DFT (LDA) gives Zr₄Ti₂N₃ in Cm (constrained to the Ti₂Nb₄N₃ lattice) a near-Fermi-level density of states (DOS, window half-width ≈ 0.2 eV) of 0.797 states/eV per atom.